Calculated properties

## zinc blende Si0.5Ge0.5, Ga dopant on a Si site adjacent to H at an interstitial site (Ga_{Si}–H_{i}), chemically ordered alloy, most stable configuration at every charge state
r2SCAN meta-GGA results
remark: not checked against measurements
relaxation volume of the defect with charge 0: 12.5 Å3
min. slope of formation energy vs. (001) biaxial tensile strain across orientational variants of the defect, charge 0: -86 meV/%
maximum dE_f/dε over defect orientations for biaxial tensile strain in the (001) plane, charge state 0: -86 meV/%
minimum ∂E_form/∂ε over orientations, uniaxial tension along [110] with lateral relaxation, charge state 0: -52 meV/%
strain derivative of the defect formation energy for uniaxial stress along [110] (tensile strain positive), charge state 0, maximum over defect orientations: -31 meV/%

## RuSi (Pm-3m, #221), Ru self-interstitial (Ru_{i}), near-⟨110⟩ Ru-Ru split interstitial on the Ru site
r2SCAN meta-GGA results
relaxation volume in a 108-site supercell: 28.0 Å3
Bader net charge of the ruthenium interstitial: -1.22 e

## C (Fd-3m), Se on C's site, in its lowest form at each charge
HSE06 hybrid DFT results
relaxation volume ΔV_rel of the +1 charge state, Fermi energy at the valence band edge: 11.9 Å3
relaxation volume at charge +1, Fermi level at the bottom of the conduction band: 12.8 Å3
change in formation energy per unit tensile biaxial strain in the (001) plane for charge state +1 with the Fermi level at the valence band maximum: -615 meV/%
strain derivative of the defect formation energy for uniaxial stress along [110] (tensile strain positive), charge state +1, E_F at the VBM, minimum over defect orientations: -368 meV/%
maximum strain derivative of the defect formation energy over orientations, uniaxial tension along [110], charge state +1, Fermi level at the VBM: -241 meV/%

## 4H-SiC, B dopant on a C site adjacent to a B dopant on a Si site (B_{C}–B_{Si}), most stable configuration of each charge state
r2SCAN meta-GGA results
remark: not checked against measurements
relaxation volume ΔV_rel of the -1 charge state, Fermi energy at the valence band edge: -1.1 Å3
relaxation volume at charge -1, Fermi level at the bottom of the conduction band: -1.5 Å3
change in formation energy per unit tensile biaxial strain in the (001) plane for charge state -1 with the Fermi level at the valence band maximum: 75 meV/%
strain derivative of the defect formation energy for uniaxial stress along [100] (tensile strain positive), charge state -1, E_F at the VBM, minimum over defect orientations: 15 meV/%
maximum strain derivative of the defect formation energy over orientations, uniaxial tension along [100], charge state -1, Fermi level at the VBM: 38 meV/%

## CaSi (Cmcm, #63), off-center N on Si's site
r2SCAN meta-GGA results
relaxation volume in a 192-site supercell: -5.0 Å3
shortest defect–Si distance: 1.82 Å
off-centre displacement of the N defect atom from its site: 1.19 Å
Bader charge on the N point-defect atom: -2.05 e

## β-Ga2O3 (C2/m, #12), Sn dopant on a Ga site adjacent to a vacancy on the Ga sublattice (Sn_{Ga}–V_{Ga}), most stable configuration of each charge state
DD-r2SCAN results
remark: not checked against measurements
relaxation volume of the defect with charge 0: 2.5 Å3

## ferroelectric orthorhombic HfO2, Al at an interstitial site (Al_{i}), in the lowest-lying minimum on its diffusion path
DFT (PBEsol) results
remark: not checked against measurements
relaxation volume ΔV_rel of the +1 charge state, Fermi energy at the valence band edge: 10.5 Å3
relaxation volume at charge +1, Fermi level at the bottom of the conduction band: 12.3 Å3

## B2 RuAl (Pm-3m), Be on Ru's site
r2SCAN meta-GGA results
remark: not checked against measurements
trace of the relaxation volume tensor: -1.4 Å3
rate of change of formation energy with (001) in-plane biaxial tensile strain: 21 meV/%
formation energy change per unit tensile strain under [100] uniaxial stress: 7 meV/%